Calculated properties

crystal	space group	theory	formation enthalpy [eV/atom]
Al2HfN2	R-3m	HSE06+D3(BJ)	-1.08